1. 2×1-reconstructed Ge(001), otherwise H-terminated, reaction BH3(g) → BH2* + H* (dissociative adsorption) at the two atoms of one dimer (bare Ge and bare Ge), 2.56 nm² cell: rev-vdW-DF2//r²SCAN+rVV10 (remark: r2SCAN+rVV10 missed its lab check on barriers) activation barrier (from the adsorbed state) 0.12 eV, transition-state energy (relative to the separated reactants) -1.12 eV
2. hydroxylated alpha-phase Al₂O₃ (0001) with 15.3 × 10¹⁴ bridging OH groups per cm², Zr atom (bonded to 4 Br, and to 3 O of the surface) of intact adsorbed ZrBr4, coverage 0.73 per nm²: r²SCAN ΔSCF on r²SCAN+rVV10 geometries (remark: not checked against measurements; less sure for a transition metal in a compound) core-level Zr 3d5/2 binding-energy shift (relative to Zr bonded to 4 Br in gaseous ZrBr4) -2.46 eV, initial-state part of the Zr 3d5/2 shift (relative to Zr bonded to 4 Br in gaseous ZrBr4) -1.52 eV, final-state (screening) part of the Zr 3d5/2 shift (relative to Zr bonded to 4 Br in gaseous ZrBr4) -0.94 eV
3. orthorhombic TiSi₂ (space group Fddd), Ni atom occupying a Si lattice site, with a the shortest axis and c the longest: RPBE + defect scattering theory (remark: not checked against measurements) residual resistivity in the dilute limit (averaged over directions) 26.0 μΩ cm per at.%
4. amorphous Ga-Zn oxide (Ga:Zn = 5:1), Ga atom (neighbours O at 1.81, 1.87, 1.91 and 1.94 Å; nearest metal Ga at 3.11 Å; 2.3 Å from the defect) at interstitial H (charge 0; as H on metal; nearest metals Ga at 2.0 Å, Ga at 2.1 Å, Ga at 2.3 Å, Ga at 2.5 Å and Ga at 3.0 Å): r²SCAN (remark: a learned potential made the glass; this method's Ga and In couplings were 30 to 70% too small in two measured radicals; the isotropic part lacks core polarization; this form is never the stable one in HSE06) isotropic ⁶⁹Ga hyperfine coupling -69.1 MHz, principal ⁶⁹Ga hyperfine value (smallest in size) -66.8 MHz, principal ⁶⁹Ga hyperfine value (middle in size) -68.6 MHz, principal ⁶⁹Ga hyperfine value (largest in size) -72.0 MHz
5. cubic ZnSe, 300 K, relaxation-time approximation: PBEsol (partly with r²SCAN force constants) + Boltzmann transport (3- and 4-phonon and isotope scattering) phonon frequency (below which 10% of the heat is carried) 0.46 THz, phonon frequency (below which 50% of the heat is carried) 1.3 THz, phonon frequency (below which 90% of the heat is carried) 3.0 THz
6. surface reaction Mo(NH)I₂(ads) → Mo(NH)I(ads) + I(ads) on the Mo/N-terminated (001) plane of β-Mo₂N: harmonic transition-state theory on rev-vdW-DF2 (remark: this method missed its lab check on barriers; the program warned about an electronic state) log10 of the forward rate constant in s⁻¹ (200 °C) 12.0, log10 of the forward rate constant in s⁻¹ (300 °C) 12.1, log10 of the forward rate constant in s⁻¹ (400 °C) 12.1, log10 of the backward rate constant in s⁻¹ (300 °C, per site at unit coverages) 6.8
7. m-ZrO₂, B atom occupying a Zr lattice site: HSE (remark: this charge state isn't settled) distance from the B atom to its nearest neighbour, O (charge +3) 1.37 Å, displacement of the B atom from the lattice site (charge +3) 1.39 Å, distance from the B atom to its nearest neighbour, O (charge -1) 1.37 Å, displacement of the B atom from the lattice site (charge -1) 1.29 Å
8. HN(CH₃)₂* → N(CH₃)₂* + H* on Si-terminated TiSi(210) (b < c < a): harmonic transition-state theory on r²SCAN+rVV10//rev-vdW-DF2 (remark: the same calculation in rev-vdW-DF2 missed its lab check on barriers) log10 of the forward rate constant in s⁻¹ (200 °C) 3.0, log10 of the forward rate constant in s⁻¹ (300 °C) 4.9, log10 of the forward rate constant in s⁻¹ (400 °C) 6.2, log10 of the backward rate constant in s⁻¹ (300 °C, per site at unit coverages) 7.4, log10 of the reaction probability per collision from the gas (300 °C) -0.2